fluorinated (-111) facet of m-HfO2 (θ_F = 18.3 nm⁻²), surface Hf atom (bonded to 4 F and 4 O; 2.2 Å below the adsorbate-free surface's top heavy atom) beside intact adsorbed SiHMe3, at a coverage of 0.76/nm²
functional: PBEsol ΔSCF on r2SCAN+rVV10 geometries
remark: its lab check passed, but had no case like this; the surface is metastable, as it has a lower form; its calibration, in a metal, may not carry over; a bond of the surface opens; less sure for a transition metal in a compound
core-level Hf 4f7/2 binding energy (from the vacuum level of the adsorbate-free surface, calibrated to one measured line): 24.23 eV